DFT results

According to RPBE + transition-state theory with r2SCAN vibrations, an adsorbed Zr atom on the Si termination of C49 ZrSi2(130) (ideal surface with the energetically preferred termination) (remark: the same calculation in r2SCAN missed its lab check on pure metals' adatoms; its lowest form is Si vacancy plus Si adatom plus Zr adatom; a lower path may exist; may depend on the cell's size; uses lower magnetic states in which it wasn't relaxed; this ideal face wouldn't be stable in equilibrium) has a log10 D_defect (cm²/s) at 300 °C, ∥ [001] of -10.2, a log10 [δ_sD_s (cm³/s)] along [001], 100 °C, stoichiometric compound of -43.7, a log10 [δ_sD_s (cm³/s)] along [001], 300 °C, stoichiometric compound of -31.6 and a log10 [δ_sD_s (cm³/s)] along [001], 400 °C, stoichiometric compound of -28.3.

According to RPBE + transition-state theory with r2SCAN vibrations, the Si adatom on Si-terminated C11b WSi2(101) (ideal cut, lowest-energy termination) (remark: the same calculation in r2SCAN missed its lab check on pure metals' adatoms; this ideal face wouldn't be stable in equilibrium) has a log10 D_defect (cm²/s) at 300 °C, ∥ [010] of -7.4.

According to RPBE + transition-state theory with r2SCAN vibrations, V_NiV_Si in cubic NiSi2 (nickel disilicide) (Fm-3m) (remark: the same calculation in r2SCAN missed its lab check on diffusion in compounds; an unusually large prefactor, for which the harmonic approximation is untested) has a log10 D_d (D_d in cm²/s, diffusivity of the defect itself, T = 300 °C) of -12.3.

At the RPBE + transition-state theory with r2SCAN vibrations level, V_Mo on the Si-terminated C11b MoSi2(101) surface (ideal surface with the energetically preferred termination) (remark: the same calculation in r2SCAN missed its lab check on pure metals' adatoms; its lowest form is Si vacancy plus Si on Mo's site; a lower path may exist; may depend on the cell's size; may not be converged with the cell's size; uses lower magnetic states in which it wasn't relaxed; this ideal face wouldn't be stable in equilibrium; an unusually large prefactor, for which the harmonic approximation is untested) shows a log₁₀(D_⊥ / cm² s⁻¹) of the defect at 300 °C, perpendicular to [010] of -31.4, a log10 of the surface-layer thickness–diffusivity product for mass transport (δD, cm^3 s^-1), 100 °C, across [010], at exact stoichiometry of -63.7, a log10 of the surface-layer thickness–diffusivity product for mass transport (δD, cm^3 s^-1), 300 °C, across [010], at exact stoichiometry of -43.8 and a log10 of the surface-layer thickness–diffusivity product for mass transport (δD, cm^3 s^-1), 400 °C, across [010], at exact stoichiometry of -38.2.